Calculated properties

At the r2SCAN meta-GGA level, a Ga atom (bonded to 4 O; 3.49 Å from the defect) at an O vacancy holding one H (charge -1; as H on metal; the missing O was bonded to 1 In and 2 Ga; nearest metals Ga at 1.5 Å, Ga at 1.7 Å, In at 2.7 Å, Zn at 3.1 Å and In at 3.5 Å) in amorphous In-Ga-Zn oxide (In:Ga:Zn = 1:3:2) (remark: such values missed their lab check; a learned potential made the glass; metals trap two of the electrons, and in HSE06 such forms are almost never as stable as charge +1) shows a quadrupole coupling C_Q of ⁷¹Ga of -13.9 MHz and a field-gradient asymmetry η of 0.61.